Computed values

Q: What does B3LYP-D4/C-PCM with no outer waters give for aqueous [Fe(CH2N5)(OH)(H2O)4] (octahedral, quintet, ligand bound by 1 ring N; ligand, in any protonation state: 5-aminotetrazolate)?
A: The O-H bond length of the most positive H is 0.970 Å, the zero-point energy is 425.3 kJ/mol and the coordination number of Fe is 6.

Q: What does B3LYP-D4/C-PCM with no outer waters give for the monoanion [SiO(C6H5O)(OH)2]⁻ in water solution (tetrahedral, singlet, ligand bound by 1 phenolic O; ligand, in any protonation state: phenolate)?
A: The O-H bond length of the most positive H is 0.968 Å, the zero-point energy is 332.1 kJ/mol and the coordination number of Si is 4.

Task: estimate the B3LYP-D4/C-PCM with no outer waters result for the monoanion [As(C4H3O6)(OH)]⁻ in water solution (trigonal pyramidal, singlet, ligand bound by 1 alcohol O and 1 carboxyl O, protonated at alcohol O; ligand, in any protonation state: L-tartrate).
Answer: O-H bond length of the most positive H 0.984 Å, zero-point energy 249.3 kJ/mol and coordination number of As 3

Q: What does B3LYP-D4/C-PCM with no outer waters give for the monoanion [Zr(C2O4)2(OH)(H2O)3]⁻ in water solution (dodecahedral, singlet, ligand bound by 4 carboxyl O; ligand, in any protonation state: oxalate)?
A: The O-H bond length of the most positive H is 0.971 Å, the zero-point energy is 367.0 kJ/mol and the coordination number of Zr is 8.